Simulation summary

V_O near the SiO<sub>2</sub>/GaN interface on the polar faces of GaN, 1.2 Å into the amorphous SiO2 from interface 1, the Ga face, (0001), of GaN against SiO2, total charge 0, reaction: the O vacancy + H2 → 2 H on its cations by r²SCAN+rVV10 + transition-state theory with a kT/h prefactor (remark: one path at one site in one model; more than one step, with one saddle converged; not checked against measurements) → log10 of the zero-point-corrected forward rate per second (at 125 °C) -8.6, log10 of the zero-point-corrected forward rate per second (at 400 °C) 0.4, log10 of the zero-point-corrected reverse rate per second (at 125 °C) -18.3, log10 of the zero-point-corrected reverse rate per second (at 400 °C) -5.3
SiF2 adsorbed on Mo/Si-terminated tetragonal MoSi2(110) by detailed balance with unit sticking on RPBE//rev-vdW-DF2 (remark: the same calculation in rev-vdW-DF2 missed its lab check on binding energies) → log10 of the desorption rate constant in s⁻¹ (200 °C) -0.6, log10 of the desorption rate constant in s⁻¹ (300 °C) 2.3, log10 of the desorption rate constant in s⁻¹ (400 °C) 4.3
Si-I, Rh interstitial (Rh<sub>i</sub>), q = +1, S = 1, ~T<sub>d</sub> by HSE06 → net spin on all the Rh atoms 0.85 electrons, net spin on all the Si atoms 1.15 electrons
clean (111) surface of Rh, reaction WCl4* → WCl3* + Cl* (further dissociation; following WCl5 → WCl4* + Cl*; the grafted W is bonded to four Rh of the surface), 0.99 nm² simulation cell by transition-state theory on rev-vdW-DF2//r²SCAN+rVV10 (remark: not checked against measurements; its electronic state is in doubt; r2SCAN+rVV10's magnetism here may be an artefact) → log10 of the rate constant of crossing the barrier in s⁻¹ (100 °C) 9.9, log10 of the rate constant of crossing the barrier in s⁻¹ (200 °C) 10.5, log10 of the rate constant of crossing the barrier in s⁻¹ (300 °C) 10.9, log10 of the rate constant of crossing the barrier in s⁻¹ (400 °C) 11.1
amorphous indium-zinc oxide (1:2 In:Zn), Zn atom (bonded to 4 O at 1.91 to 2.04 Å), pristine structure from quench run 7 by r²SCAN with semicore states (remark: such values missed their lab check; a learned potential made the glass) → quadrupole coupling C_Q of ⁶⁷Zn -21.5 MHz
perovskite BaZrO3 with 1 Y for Zr and 1 F for O in 8 formula units, lowest arrangement found, stress-free, space group Cm, pseudocubic axes a ≤ b ≤ c by PBEsol (remark: not checked against measurements; includes local shifts around the defects) → mean polar displacement of Zr along a 0.014 Å, mean polar displacement of Zr along b 0.001 Å, mean polar displacement of Zr along c 0.001 Å
reaction Ni(cyclo[CCHCHCHCH])(CH2CHCH2)* → Ni(CH2CHCH2)* + cyclo[CCHCHCHCH]* on Ni/Si-terminated NiSi(010) (axes b < a < c) by optB88-vdW//rev-vdW-DF2 (remark: this method puts whole depositions too far uphill; an adsorbate's ring lies on the surface, and has nearly left its metal) → reaction energy (each species adsorbed separately) -0.80 eV
amorphous indium-zinc oxide (1:5 In:Zn), O atom (bonded to 4 Zn; 3.35 Å from the defect) at an O vacancy (charge 0; the missing O was bonded to 1 In and 3 Zn; nearest metals Zn at 1.7 Å, Zn at 1.9 Å, Zn at 2.0 Å, In at 2.6 Å and Zn at 3.1 Å) by LAK on r²SCAN geometries (remark: such values missed their lab check; a learned potential made the glass; it may ionize in a larger cell) → quadrupole coupling C_Q of ¹⁷O -2.25 MHz
HCl-dosed-and-adsorbed Ge(100)(2×1)-H (one H atop each dimer atom, 0.8 HCl taken up per nm²), in-plane supercell area: 1.28 nm2 by HSE06//r²SCAN+rVV10 (remark: a rebuilt layer, which a real surface needn't reach; r2SCAN+rVV10 missed its lab check on level shifts) → shift of the vacuum level from the unmodified surface (against the potential deep in the slab) 0.32 eV
amorphous In-Ga-Zn oxide (In:Ga:Zn = 5:1:3), O atom (bonded to 2 Ga and 2 Zn; 3.86 Å from the defect) at interstitial H (charge +1; as a hydroxyl; nearest metals Zn at 2.3 Å, Zn at 2.4 Å, Zn at 2.6 Å, In at 2.8 Å and Zn at 3.0 Å) by r²SCAN (remark: not checked against measurements; a learned potential made the glass; without the cell's charged background, about 0.2 eV higher per unit of positive charge; with the core hole its sign may differ) → initial-state O 1s binding-energy shift (relative to its element's mean in the defect-free film) 0.39 eV, initial-state O 1s binding-energy shift (relative to the same atom without the defect) -0.01 eV
amorphous HfO2 with 6.7 F per nm², Cl atom (bonded to Ti, and to 2 Hf of the surface) of intact adsorbed TiCl4, coverage 0.84 per nm² by PBEsol ΔSCF on r²SCAN+rVV10 geometries (remark: not checked against measurements; one small patch, and a learned potential made the glass; the surface is metastable, as it has a lower form; a bond of the surface opens) → core-level Cl 2p3/2 binding-energy shift (relative to Cl bonded to Ti in gaseous TiCl4) -1.36 eV
RuO4 adsorbed on bare In0.5Ga0.5As(110), coverage 0.69 per nm², intact by r²SCAN+rVV10 (remark: the alloy is an ordered stand-in; a bond of the surface opens) → net Bader charge on the adsorbate -2.14 e, vacuum level shift on adsorption 0.02 eV
hexagonal MoP (P-6m2), Pd interstitial (Pd<sub>i</sub>) by r²SCAN (remark: not checked against measurements) → solution energy (against bulk Pd) 5.12 eV
initially bare α-Al2O3(0001), then modified (added HF: 0.7 per nm²), recoil ejection of F from the surface, outermost F atom with 1 F-Al bond to the surface, 8.389 eV recoil along the outward surface normal, 1.37 nm² cell, 0 K, single trajectory by r²SCAN molecular dynamics (remark: the fragment may still share charge with the slab where its flight was stopped) → magnetic moment within the F's atomic spheres (at 6.05 fs) 0.00 μB, magnetic moment within the F's atomic spheres (at 13.03 fs) 0.00 μB, magnetic moment within the F's atomic spheres (at 19.8 fs) 0.00 μB, magnetic moment within the F's atomic spheres (at 28.77 fs) 0.00 μB, magnetic moment within the F's atomic spheres (at 39.27 fs) 0.34 μB
substitutional Te on the S sublattice next to an adjacent V_S in the same S sublayer of unsupported monolayer 2H-WS<sub>2</sub> by HSE06 → most stable charge with Fermi level in mid gap 0.00 e, highest stable charge 0.00 e, lowest stable charge -1 e
monoclinic ZrO<sub>2</sub>, Ti–Ge complex (Ti<sub>Zr</sub>–Ge<sub>Zr</sub>), charge 0, atom: Ge with 6 O at 1.87 to 2.26 Å, part of the defect by r²SCAN → Bader charge of Ge (ground state) 2.48 e